crystal; space group; case; theory; remark; magnetic moment per atom [μ_B/atom]
FeBi2ScO6; R-3; constrained to the TiBi2FeO6 lattice; LDA+U; -; 0.50
MgNi2O5; Cmcm; spins ferromagnetic; r2SCAN; -; 0.41
CuFeBr2I2; P1; +2% biaxial strain in the (001) plane, other dimensions held; PBEsol; -; 0.00
MgMn2SSe2; Imm2; -; r2SCAN; not the ground state; 1.67
MnRhAs; P-62m; spins 120° order; PBEsol; -; 0.00
MgNi2O4; Fd-3m; -; LDA; -; 0.29
CdMn3Se2Te2; R3m; -; TASK; not the ground state; 1.87
Zn2Au2Co2ZrHf; P-4m2; -; r2SCAN; -; 0.44
Fe2HfO; Cmmm; parallel spins; LDA; -; 1.24
Zn3Mn2Hf; P4/mmm; constrained to the HfTi2Zn3 lattice; PBEsol; -; 1.09
MnSe; P63/mmc; uudd state; mBEEF; doubtful: it relaxed to a cell whose proportions differ from the given one's by over 8%; 0.00
paramontroseite VO2; -; -; LDA; -; 0.33
Co6TiTa; Pmm2; (001) in-plane biaxial strain of -1%; r2SCAN; doubtful; 0.87
HfZr2VN4; Cm; +1.5% uniaxial strain along [100], other dimensions held; HSE06; -; 0.00
Cu7Fe; Fm-3m; -; MVS; not the ground state; 0.40
CrAg2S2F; P-3m1; uudd state; LDA+U; -; 0.00
Bi2RuLiO6; R3; -; HSE06; not the ground state; 0.30
BaFeO2H; P4/mmm; spins up-up-down; PBEsol; -; 0.20
ZrFe4Hf; F-43m; +2% [001] uniaxial strain, lateral dimensions fixed; HSE06; -; 1.32
Ni9Pd2Co; P4/mmm; -; PBEsol; -; 0.67
Pd20Gd3P6; Fm-3m; -; PBE+U; -; 0.74
FeCoPt; P63/mmc; at 3 GPa; mBEEF; -; 1.71
H2MnO2; C2/m; -; LDA; -; 0.00
AuCu3-type Pb3U; -; -; r2SCAN; -; 0.00